Calculated properties

| compound | symmetry | system | method | electron work function [eV] |
|---|---|---|---|---|
| Rb2Pd2Pt | C2/m | (001) surface | DFT (r2SCAN) | 2.24 |
| YTiSi | P4/nmm | (001) surface | DFT (r2SCAN) | 2.79 |
| (10-13) hexagonal MgB$_{2}$ surface | - | - | DFT (r2SCAN) | 4.42 |
| (001) tetragonal VW surface | P4/nmm | - | DFT (PBE) | 3.75 |
| (100) rock salt ThGe surface | - | - | DFT (r2SCAN) | 3.90 |
| (100) cubic PdAsS surface | P2$_{1}$3 | - | DFT (r2SCAN) | 5.11 |
| (0001) trigonal NbNi$_{2}$Pt$_{6}$ surface | P-31m | no spin | DFT (PBE) | 5.15 |
| (001) orthorhombic Hf$_{5}$Pt$_{4}$Bi surface | Pmmn | - | r²SCAN+rVV10 | 4.08 |
| (112) orthorhombic WFeP surface | Pnma | - | DFT (r2SCAN) | 4.69 |
| (0001) hexagonal BaPtZn surface | P6$_{3}$/mmc | - | r²SCAN+rVV10 | 2.06 |
| B2 ScPt | Pm-3m | (111) surface | DFT (PBE) | 3.56 |
| (01-12) rhombohedral Y$_{2}$Rh$_{3}$Ge surface | R-3m | - | DFT (r2SCAN) | 3.67 |
| (111) cubic CaSn$_{3}$ surface | Pm-3m | - | r²SCAN+rVV10 | 3.68 |
| (11-20) trigonal V$_{5}$Pt surface | P-3m1 | - | DFT (PBE) | 4.58 |
| (10-11) hexagonal ThAu$_{2}$ surface | P6/mmm | - | r²SCAN+rVV10 | 3.63 |
| (130) orthorhombic SrMg$_{2}$Pd surface | Cmcm | - | r²SCAN+rVV10 | 3.26 |
| (110) cubic ZrCu$_{2}$Zn surface | Fm-3m | - | DFT (r2SCAN) | 3.99 |
| (100) orthorhombic Pd$_{4}$InSb$_{3}$ surface | Imm2 | - | r²SCAN+rVV10 | 4.69 |
| (110) CuAl2-type Zr$_{2}$Rh surface | - | - | DFT (PBE) | 3.36 |
| (331) full-Heusler Ru$_{2}$TiSn surface | - | - | r²SCAN+rVV10 | 4.14 |
| (100) NaCl-type CeP surface | - | - | r²SCAN+rVV10 | 3.20 |
| (111) orthorhombic LaRhSi$_{2}$ surface | Cmcm | - | r²SCAN+rVV10 | 4.00 |
| tetra-auricupride (CuAu) | - | (100) facet | DFT (PBE) | 4.68 |
| LaMg2Pd | Cmcm | (010) surface | r²SCAN+rVV10 | 2.82 |